Formula	Symmetry	Functional	Result
Zr<sub>2</sub>La<sub>2</sub>O<sub>7</sub> pyrochlore	-	HSE06 hybrid DFT	calculated lowest direct bandgap 5.60 eV
monoclinic MnBa<sub>2</sub>O<sub>3</sub>	C2/c	r2SCAN+U	crystallographic density D<sub>x</sub> 5.86 g/cm³; decomposition energy (negative if stable) -20 meV per atom
monoclinic In<sub>4</sub>C<sub>3</sub>PH<sub>11</sub>F<sub>12</sub>	Cm	HSE06 hybrid DFT	calculated lowest direct bandgap 2.36 eV; calculated band gap with SOC 2.27 eV
hexagonal AuCrS2	P6_3/mmc, No. 194	r2SCAN meta-GGA	formation energy per atom -0.8 eV/atom